Computed values

Calculations on the Ti$_{\mathrm{i}}^{0}$ defect in TiSn$_{3}$S$_{6}$Se$_{2}$ (P$\bar{3}$m1, no. 164) (36-atom host supercell, chemical potentials taken from the elemental phases) with PET-OMat-S+D3(BJ) (machine-learned potential) yield an energy of formation of -1.78 eV.
Calculations on a neutral Al interstitial in HfZr3Al2C2 (P3m1) (32-atom cell, from the pure elements) with optB88-vdW (remark: doubtful: it includes the strain energy of another functional's geometry) yield an energy of formation of -0.83 eV.
Calculations on the V$_{\mathrm{Nb}}^{0}$ defect in Nb$_{2}$CuSn (P4/mmm, no. 123) (32-atom host supercell, chemical potentials taken from the elemental phases) with PBEsol+SOC (remark: doubtful: it includes the strain energy of another functional's geometry) yield an energy of formation of 1.51 eV.
Calculations on the H$_{\mathrm{i}}^{0}$ defect in Ga$_{4}$BAs$_{3}$Sb$_{2}$ (R3m, no. 160) (40-atom host supercell, chemical potentials taken from the elemental phases) with r2SCAN+D3(BJ) (remark: doubtful: it includes the strain energy of another functional's geometry) yield an energy of formation of 0.63 eV.
Calculations on the Sr$_{\mathrm{Bi}}^{0}$ defect in Sr$_{2}$Sc$_{2}$Bi$_{2}$S (I4/mmm, no. 139) (35-atom host supercell, chemical potentials taken from the elemental phases) with DFT-HSE06 (remark: doubtful: it includes the strain energy of another functional's geometry) yield an energy of formation of 4.80 eV.
With DFT-r2SCAN, we obtain for the V$_{\mathrm{Rb}}^{0}$ defect in Rb$_{2}$AsOF$_{5}$ (I4mm, no. 107) (36-atom host supercell, chemical potentials taken from the elemental phases) an energy of formation of 5.82 eV.
Calculations on the V$_{\mathrm{Mn}}^{0}$ defect in manganese tetrachloride (C2/c, no. 15) (manganese-rich, 30 atoms/cell) with DFT-r2SCAN (remark: doubtful: it includes the strain energy of another functional's geometry) yield an energy of formation of 6.80 eV.
With PET-OMat-S+D3(BJ) (machine-learned potential), we obtain for the Ga$_{\mathrm{Br}}^{0}$ defect (site 1 of 2) in AgGaBr$_{2}$I$_{2}$ (P1, no. 1) (30-atom host supercell, chemical potentials taken from the elemental phases) an energy of formation of 2.62 eV.
Calculations on the V$_{\mathrm{Se}}^{0}$ defect (4-fold site) in CsUCuSe$_{3}$ (Cmcm, no. 63) (36-atom host supercell, chemical potentials taken from the elemental phases) with DFT (LDA) (remark: doubtful: it includes the strain energy of another functional's geometry) yield an energy of formation of 4.13 eV.
Calculations on the V$_{\mathrm{Ir}}^{0}$ defect (site 2 of 2) in CrIr$_{3}$ (Pmmn, no. 59) (chromium-rich, 32 atoms/cell) with DFT-r2SCAN yield an energy of formation of 2.30 eV.
With rMS-RPBEl, we obtain for the V$_{\mathrm{Nb}}^{0}$ defect in ordered Ta$_{0.75}$Nb$_{0.25}$P (Imm2, no. 44) (32-atom host supercell, chemical potentials taken from the elemental phases) (remark: doubtful: it includes the strain energy of another functional's geometry) an energy of formation of 4.80 eV.
Calculations on the Zn$_{\mathrm{Ni}}^{0}$ defect (site 1 of 2) in Ni$_{6}$ZnSn (P$\bar{6}$m2, no. 187) (24-atom host supercell, chemical potentials taken from the elemental phases) with DFT-HSE06 (remark: doubtful: it includes the strain energy of another functional's geometry) yield an energy of formation of -0.16 eV.
With r2SCAN+SOC, we obtain for a neutral Sn vacancy (site 2 of 3) in Ni2InSn (Pmm2) (24-atom cell, from the pure elements) an energy of formation of 2.53 eV.
With optPBE-vdW, we obtain for a neutral O interstitial in Au2Ag (I4/mmm) (27-atom cell, Ag-rich) (remark: doubtful: it includes the strain energy of another functional's geometry) an energy of formation of 0.96 eV.
Calculations on a neutral Pt vacancy (next to 8 Mg and 4 Pt) in Mg6Pt5Au (P2/m) (24-atom cell, from the pure elements) with DFT-r2SCAN yield an energy of formation of 2.15 eV.
Calculations on the Sr$_{\mathrm{Ca}}^{0}$ defect in SrCa$_{2}$TeO$_{6}$ (R$\bar{3}$, no. 148) (40-atom host supercell, chemical potentials taken from the elemental phases) with DFT (LDA) (remark: doubtful: it includes the strain energy of another functional's geometry) yield an energy of formation of 0.08 eV.
With MACE-MPA-0 (machine-learned potential), we obtain for the V$_{\mathrm{Ti}}^{0}$ defect in TiNb$_{2}$Ge$_{2}$ (P4/mbm, no. 127) (30-atom host supercell, chemical potentials taken from the elemental phases) an energy of formation of 2.72 eV.
Calculations on a neutral Ir vacancy (site 2 of 3) in La2Ir4GaSi3 (P-4m2) (30-atom cell, from the pure elements) with BLYP (remark: doubtful: it includes the strain energy of another functional's geometry) yield an energy of formation of 1.89 eV.
With DFT-PBEsol, we obtain for the Sc$_{\mathrm{Bi}}^{0}$ defect in ScBiO$_{3}$ (P$\bar{1}$, no. 2) (30-atom host supercell, chemical potentials taken from the elemental phases) an energy of formation of -5.12 eV.
Calculations on the V$_{\mathrm{Ag}}^{0}$ defect in rock-salt silver(I) bromide (bromine-rich, 32 atoms/cell) with AM05 yield an energy of formation of -0.86 eV.
With PET-OMAD-S+D3(BJ) (machine-learned potential), we obtain for a neutral Se-on-S antisite (site 1 of 3) in ZrSnS3Se (Cm) (36-atom cell, from the pure elements) an energy of formation of 0.39 eV.
Calculations on the V$_{\mathrm{Si}}^{0}$ defect (7-fold site) in Ti$_{2}$Si$_{3}$ (P6$_{3}$/mmc, no. 194) (silicon-rich, 40 atoms/cell) with r2SCAN+rVV10 yield an energy of formation of 2.31 eV.
With MS-PBEl, we obtain for the Xe$_{\mathrm{i}}^{0}$ defect in Ti$_{2}$AlSn (P4/mmm, no. 123) (32-atom host supercell, chemical potentials taken from the elemental phases) (remark: doubtful: it includes the strain energy of another functional's geometry) an energy of formation of 9.66 eV.
Calculations on the C$_{\mathrm{i}}^{0}$ defect in MgIn$_{2}$Bi (P4/mmm, no. 123) (32-atom host supercell, chemical potentials taken from the elemental phases) with DFT-HSE06 (remark: doubtful: it includes the strain energy of another functional's geometry) yield an energy of formation of 3.75 eV.
Calculations on the V$_{\mathrm{Ti}}^{0}$ defect in CsTiTe$_{2}$ (C2/c, no. 15) (32-atom host supercell, chemical potentials taken from the elemental phases) with DFT-PBEsol yield an energy of formation of 1.78 eV.
Calculations on the V$_{\mathrm{O}}^{0}$ defect (site 2 of 4) in sodium orthotitanate (P$\bar{1}$, no. 2) (36-atom host supercell, chemical potentials taken from the elemental phases) with r2SCAN+D3(BJ) yield an energy of formation of 6.18 eV.
Calculations on the V$_{\mathrm{Fe}}^{0}$ defect (site 3 of 4) in Fe$_{4}$Co$_{5}$Ni$_{7}$ (P2/m, no. 10) (32-atom host supercell, chemical potentials taken from the elemental phases) with MACE-MPA-0 (machine-learned potential) yield an energy of formation of 1.93 eV.
With PET-OMAD-S (machine-learned potential), we obtain for the Pd$_{\mathrm{W}}^{0}$ defect in Mg$_{2}$WPd$_{9}$ (P4/mmm, no. 123) (48-atom host supercell, chemical potentials taken from the elemental phases) an energy of formation of 0.26 eV.
Calculations on the C$_{\mathrm{i}}^{0}$ defect in Zr$_{4}$FeGa (P4/mcc, no. 124) (24-atom host supercell, chemical potentials taken from the elemental phases) with MACE-MPA-0 (machine-learned potential) yield an energy of formation of -0.46 eV.
Calculations on the V$_{\mathrm{Cs}}^{0}$ defect (site 2 of 2) in CsC (P31m, no. 157) (carbon-rich, 36 atoms/cell) with DFT (LDA) yield an energy of formation of 3.45 eV.
Calculations on a neutral Ca vacancy (next to 12 Au and 4 Sn) in Ca3Au8Sn3 (P-1) (28-atom cell, from the pure elements) with DFT-r2SCAN yield an energy of formation of 3.06 eV.
With DFT-r2SCAN, we obtain for the Cu$_{\mathrm{i}}^{0}$ defect in MgCdZn$_{5}$O$_{7}$ (R3m, no. 160) (42-atom host supercell, chemical potentials taken from the elemental phases) an energy of formation of 2.40 eV.